Crystal; Space group; System; Method; Remark; Result; experiment
Ag1 O8 P3; No. 12; -; DFT (PBEsol); -; volume 12.3 Å³/atom; -
Al1 In1 S2 Se1; No. 36; 2D sheet, 1-layer; rev-vdW-DF2; -; cleavage energy 0.27 J/m2; -
Al6 Cu1 Pt1; No. 47; point defect Si_{Al} (site 1 of 3), sublattice concentration 1/24; optB88-vdW; doubtful: it includes the strain energy of another functional's geometry; substitution energy 0.68 eV; -
orthorhombic ZnSiN2; Pna21; Sb substituting for N (site 2 of 2), 1 in 16; HSE06 hybrid DFT; -; substitution energy 6.95 eV; -
Ba1 Fe1 O5 Sr2(010) surface; No. 71; 8.8 Å thick film; r2SCAN meta-GGA; -; "mean distance to the nearest neighbour 2.108 Å; distance between the film's outermost nuclei 8.294 Å; shortest distance between two atoms 1.778 Å"; -
Au6 Cu1 Pd1; No. 123; point defect v_{Au}× (next to 8 Au and 4 Cu), 32-atom cell, μi = μi(pure element); MACE-MPA-0 (machine-learned potential); -; defect formation energy 0.62 eV; -
Fe1 Ga1 Pt2; No. 139; -; r2SCAN meta-GGA; -; calculated band gap 0.00 eV; -
F3 Li3 Mo1 O3; No. 146; -; HSE06 hybrid DFT; -; energy of formation -2.59 eV/atom; -
Cs2Cd2Br5Cl; I4/mmm; -; PET-OMAD-S (machine-learned potential); -; bulk modulus 30 GPa; -
Ta2CN; P-6m2; O substituting for N (site 2 of 2), 25% O; r2SCAN meta-GGA; -; density of states within about 0.4 eV of the Fermi level 0.381 states/eV per atom; -
N10 Nb1 Ti8 W1; No. 65; -; PET-OMAD-S (machine-learned potential); doubtful: the cell and its end members may not have kept one structure; energy of mixing from Ti4NbN5 and Ti4WN5 in the I4/mmm structure -1.130 meV/atom; -
O6 Ta2 V1; No. 136; -; BEEF-vdW; not the ground state; largest spin moment on one atom 2.387 μB; -
ordered Mg0.5Zn0.5Ag2SiS4; No. 38; -; DFT (PBEsol); doubtful; "mean electronic relative permittivity 6.539; long-wavelength refractive index (mean over directions) 2.557"; -
ZrSnS4; C2/m; sheet, 1 layer; rVV10; -; hole mass (harmonic mean over directions) 0.476 m_e; -
L12 PdCu3(311) surface; No. 221; 4.4 Å thick film; DFT (PBEsol); -; work function 4.82 eV; -
ordered SrZr0.5Ti0.5O3(100) surface; No. 87; 8.4 Å thick film; DFT (PBEsol); -; calculated smallest direct gap 2.932 eV; -
α2-trititanium aluminide; -; -; MS-B86bl; -; calculated gap between filled and empty levels 0.000 eV; -
Hf2 Mo1 Pt1; No. 123; -; r2SCAN meta-GGA; -; density of states within about 0.4 eV of the Fermi level 0.618 states/eV per atom; -
delafossite ScAgO2(11-20) surface; -; 4.8 Å thick film; HSE06 hybrid DFT; -; surface energy 1.15 J/m2; -
CsBH4; F-43m; (001) surface, 14.4 Å film; PET-OMAD-S (machine-learned potential); -; surface energy 0.08 J/m2; -
CsVMo2O8; P-3m1; (10-10) surface, 9.8 Å film; DFT-LDA; doubtful: it includes the strain energy of another functional's geometry; surface energy 1.13 J/m2; -
Sb3 Sc1 Se3 Te3; No. 8; point defect Bi_{Sb} (site 2 of 3), sublattice concentration 1/9; DD-RSH-CAM; -; "calculated widest gap near the Fermi level 0.661 eV; calculated gap between filled and empty levels 0.661 eV"; -
wadsleyite-type zinc silicate; -; point defect Bi_{Si}, sublattice concentration 1/4; HSE06 hybrid DFT; -; "calculated widest gap near the Fermi level 2.159 eV; calculated gap between filled and empty levels 0.711 eV; net spin moment of the cell 1 μB; largest spin moment on one atom 0.295 μB"; undoped Zn2SiO4 (willemite, R-3): band gap 5.4 eV
Ag1 In2 Ni2(11-20) surface; No. 156; 6.4 Å thick film; DFT (PBEsol); -; density of states within about 0.2 eV of the Fermi level 0.600 states/eV per atom; -
Ba1 O6 Sc2 Sr2; No. 139; point defect Ca_{Sr}, sublattice concentration 1/6; optPBE-vdW; doubtful: it includes the strain energy of another functional's geometry; substitution energy 0.22 eV; -
lead dioxide(001) surface; No. 62; 5.6 Å thick film; DFT (PBEsol); -; electron affinity 7.17 eV; -
Lu1 O3 V1(100) surface; No. 62; 5.5 Å thick film; DFT (PBEsol); -; net moment 0.40 μB/atom; -
half-Heusler HfRhAs; F-43m; neutral Rh interstitial, 24-atom cell; WC; -; calculated gap between filled and empty levels 0.000 eV; -
O1 Sc3 Sn1(101) surface; No. 127; 12.7 Å thick film; r2SCAN meta-GGA; -; surface energy 1.23 J/m2; -
Pd8 Sc2 Te1; No. 123; point defect Y_{Sc}, sublattice concentration 1/6; HISS; -; density of states within about 0.4 eV of the Fermi level 0.200 states/eV per atom; -
Ba2 H3 I1; No. 164; point defect Sr_{Ba}, with 5.56% strontium; r2SCAN50; -; "calculated widest gap near the Fermi level 5.627 eV; calculated gap between filled and empty levels 5.627 eV"; -
Au2 In1 La3 Mg3(10-10) surface; No. 189; 19.6 Å thick film; MS-B86bl; doubtful: it includes the strain energy of another functional's geometry; surface energy 0.97 J/m2; -